Simulation summary

Compound & Space group & Case & Theory & Remark & Result \\
\hline
CO adsorbate on NH2/NH-terminated β-Si3N4(10-10) (4.5 NH2 nm⁻², 4.5 NH nm⁻²) & - & coverage 0.76 per nm², intact & HSE06-D3//r²SCAN+rVV10 & not checked against measurements & electronic adsorption energy ΔE_ads, exothermic negative -0.24 eV \\
a-GeS2 & - & reaction S-S + HCl → S-Cl + H-S of one molecule with one S-S bond, at one 2.06 Å bond picked as typical, with the attacked S bonded to 1 S and 1 Ge, and the leaving S to 1 S and 1 Ge at an angle of 94° to the bond, at the transition state & r²SCAN+rVV10 & a learned potential made the glass & imaginary vibrational frequency with the remaining glass atoms frozen 74 cm⁻¹; r(S_attacked···S_leaving) 2.13 angstrom; d(S–Cl) between the attacked atom and the Cl from the molecule 2.50 angstrom; Cl–H distance (Cl from the molecule, H the transferred atom) 3.67 angstrom; separation between the departing sulfur and the hydrogen being transferred 1.36 angstrom \\
alpha-quartz GeO2 & P3121 & Mg on Ge's site, net spin 0 μB at charge 0 and 1 μB at charge -1, in a metastable form at charge -1 & DFT-HSE06 & it has rearranged away from the named sites; such values missed their lab check & relaxation energy in charge state 0, from the equilibrium geometry of charge state -1 2.40 eV \\
RhCl(PF3)2 adsorbed on the Rh(100) surface & - & - & rev-vdW-DF2 & this method missed its lab check; a bond is so stretched that an adsorbate may be little more than its pieces; some starts fell apart, so it may be short-lived & adsorbate binding energy (negative = attractive) -3.95 eV; reaction energy of formation from solid rhodium and the gases HCl, HF, PH3 and H2 -6.63 eV \\
NbP & No. 109 & free-standing 0.67 nm thick (100) film, 4 atomic layers, with 2.6 N atoms/nm² adsorbed in an ordered layer on the top face, 300 K, current along [010] & PBEsol + non-self-consistent spin-orbit coupling on rescaled r²SCAN geometries & not checked against measurements; functionals differ widely on its moments & ballistic conductance normalised to width 4.00 G₀/nm; ballistic conductance per unit cross-sectional area 0.467 ×10¹⁵ S/m²; ballistic conductance per unit area relative to bulk 8.01; conductivity relative to bulk at the same constant relaxation time 3.67; ballistic conductance normalised by that of the bare film for the same transport direction 0.984 \\
zinc-blende InSb & F-43m & Ir on In's site & r²SCAN+rVV10 with HSE06 band edges & this method missed its lab check & maximum stable charge state, q_max 1 e; lowest value of q among the stable charge states 0.00 e \\
fluorinated α-Al2O3(0001), with 10.2 F per nm² & - & ligand transfer F* + Sn(acac)2 → acac* + SnF(acac), which hands acac to a top Al atom (originally bonded to 2 O and 2 F), 1.37 nm² cell & r²SCAN+rVV10 & this method missed its lab check on barriers; a lower path may exist; a more strongly bound state lies off this path; the saddle covers only part of the step; the saddle may be that of another motion; the starting site has a lower form & E_a,overall (largest rise from any state to a later one, incl. desorption) 1.06 eV \\
TiSi & No. 62 & W_Si center, rich limits set by the pure elements or spontaneous vacancies, ignoring other compounds & DFT-r2SCAN & not checked against measurements & solution energy of W under Ti-rich conditions, relative to bulk W 1.73 eV; solution energy of W under Si-rich conditions, relative to bulk W 3.34 eV \\
first intermediate in the aqueous cleavage of the Si-O bond of Si(OH)3-OB(OH)3⁻ (a cluster model of borosilicate glass) by H3PO4 with H3O⁺ & - & 3 further explicit waters, etchant at 1 mol/L, its parts already together, associative path; at this point: adduct & ωB97M-V/SMD//B3LYP-D4 & - & Si-O Wiberg bond order (bond to the leaving group) 0.66; partial charge on the central Si from IAO population analysis 1.87 e; net atomic charge of the leaving O from IAO population analysis -0.88 e \\
unsupported 6-cation-layer Hf0.5Zr0.5O2 (101) slab cleaved from the tetragonal P42/nmc phase & - & indexed on a 3.6 × 3.6 × 5.2 Å cell, Hf and Zr in alternate planes, bare, doped with 1 La for Hf and 1 F for O per 45 Å² cell, dopants in the second cation layer & one-shot HSE06 on r²SCAN+rVV10 orbitals and geometries & the same calculation in r2SCAN+rVV10 missed its lab check; includes a move of the F to the surface; the doped film is only metastable with the dopants in the middle & segregation energy E_seg relative to the centre of the film (negative if favourable) -0.293 eV per La \\
the aqueous cleavage of the Si-N bond of Si(NHSiH3)2(NH2)-NHSiH3 (a cluster model of silicon nitride) by HO2⁻ (keeping its O-O bond) & - & 3 further explicit waters, etchant at 1 mol/L, associative path & r²SCAN-D4/SMD//B3LYP-D4 & this method missed its lab check & free energy of the product complex with respect to the isolated reactants at 25 °C -34.9 kJ/mol \\
substitutionally V-doped HfS2 (P-3m1, 11.1% of Hf sites, 1.7×10²¹ cm⁻³) & - & bulk layered crystal, periodic array of neutral dopants, at the undoped r2SCAN+rVV10 lattice, no spin-orbit coupling & r²SCAN on r²SCAN+rVV10 geometries & not checked against measurements; the valence band edge is ill-defined & calculated mean position of the lowest majority-spin V d level in the band gap above the VBM 0.10 eV; calculated bottom of the lowest majority-spin V d level in the gap (above the valence band edge) -0.08 eV; calculated top of the lowest in-gap V d level in the majority-spin channel, above the VBM 0.25 eV; occupancy of the lowest-lying majority-spin V d gap state 51 %; share on V of the lowest majority-spin V d level in the gap 68 % \\
β-Ga2O3 & No. 12 & (Mg_Ga–Hf_Ga) defect complex, charge +1, spin 1/2, on the Ga site with 6 O at a mean 2.00 Å and the Ga site with 6 O at a mean 2.00 Å, about C1 symmetry & r²SCAN on HSE06 geometries & - & total spin population on the Ga atoms -0.02 electrons; total spin population on the Hf atoms 0.00 electrons; total spin population on the Mg atoms 0.00 electrons; total spin population on the O atoms 1.02 electrons \\
H* + Ni(C2H5)Cl* → C2H6* + NiCl* on Al-terminated Ni2Al3(10-11) & - & - & harmonic transition-state theory on RPBE//rev-vdW-DF2 & the saddle is only one stage's, and another may be higher; DFT didn't follow the whole path & log10 k_fwd (s⁻¹ per site, unit coverages) at 200 °C 3.7; log10 k_fwd (s⁻¹ per site, unit coverages) at 300 °C 5.4; log10 k_fwd (s⁻¹ per site, unit coverages) at 400 °C 6.5; base-10 logarithm of the per-site reverse rate constant in s⁻¹ at 300 °C and unit coverages 2.8 \\
α-cristobalite SiO2(101) with 4.9 single silanols per nm² & - & band of the torsion of OH bonded to Si (mixed with the bend of OH bonded to Si; the higher in wavenumber of 2 such; one mode per cell) at the reacting site after the step Hf-O-H* + SiH(NMe2)3 → Hf-O-SiH(NMe2)2* + HNMe2 (earlier: HfCl4 binds at O-H and loses Cl as HCl, then H2O replaces the grafted group's Cl with OH, releasing HCl (three times)), 1.6 nm² cell & r²SCAN+rVV10 & such values missed their lab check in r2SCAN+rVV10; the product may have lower forms & harmonic vibrational wavenumber ν̃ 919 cm⁻¹ \\
gas-phase dissociation MnCp(CO)2(NH3) → MnCp(CO)2 + NH3 & - & - & PBE0-D3(BJ)//ωB97X-D3(BJ) & not checked against measurements; the double hybrid and the other functionals disagree; a ground state's spin is unsure & bond dissociation energy (BDE) at 0 K 0.92 eV \\